Computed values

Formula, Space group, Functional, Result
RhCuAsO6, No. 163, r2SCAN meta-GGA, rms displacement along one axis at 0 K (Cu) 0.041 Å; rms displacement along one axis at 0 K (Rh) 0.030 Å; rms displacement along one axis at 0 K (As) 0.034 Å; rms displacement along one axis at 0 K (O) 0.053 Å
MoDyB4, No. 55, r2SCAN meta-GGA, rms displacement along one axis at 0 K (Dy) 0.028 Å; rms displacement along one axis at 0 K (Mo) 0.028 Å; rms displacement along one axis at 0 K (B) 0.053 Å
Na4MgS6C6N6, No. 163, r2SCAN meta-GGA, rms displacement along one axis at 0 K (Na) 0.083 Å; rms displacement along one axis at 0 K (Mg) 0.059 Å; rms displacement along one axis at 0 K (C) 0.070 Å; rms displacement along one axis at 0 K (N) 0.079 Å; rms displacement along one axis at 0 K (S) 0.070 Å
Cu3Ag3P2S8, No. 1, r2SCAN meta-GGA, rms displacement along one axis at 0 K (Ag) 0.054 Å; rms displacement along one axis at 0 K (Cu) 0.055 Å; rms displacement along one axis at 0 K (P) 0.046 Å; rms displacement along one axis at 0 K (S) 0.052 Å
Ca2P2O7·2H2O, No. 2, r2SCAN meta-GGA, rms displacement along one axis at 0 K (Ca) 0.049 Å; rms displacement along one axis at 0 K (H) 0.136 Å; rms displacement along one axis at 0 K (P) 0.042 Å; rms displacement along one axis at 0 K (O) 0.063 Å
Ni5Sc9Ge8, No. 71, r2SCAN meta-GGA, rms displacement along one axis at 0 K (Sc) 0.046 Å; rms displacement along one axis at 0 K (Ni) 0.045 Å; rms displacement along one axis at 0 K (Ge) 0.040 Å
HgMg3O4, No. 31, r2SCAN meta-GGA, rms displacement along one axis at 0 K (Mg) 0.051 Å; rms displacement along one axis at 0 K (Hg) 0.038 Å; rms displacement along one axis at 0 K (O) 0.056 Å
YAl2Ge2, P-3m1, r2SCAN meta-GGA, rms displacement along one axis at 0 K (Y) 0.041 Å; rms displacement along one axis at 0 K (Al) 0.055 Å; rms displacement along one axis at 0 K (Ge) 0.042 Å